{"compound": "N on C's site near the interface of nitrided SiO2 on the polar faces of 4H-SiC", "system": "3.8 Å into the 4H-SiC from interface 1, the Si face, (0001), of 4H-SiC against nitrided SiO2", "method": "HISS", "remark": "one site in one model; a metastable level in HSE06; the same calculation in HSE06 missed its lab check", "defect level (0/-1) above EV of 4H-SiC [eV]": 3.46}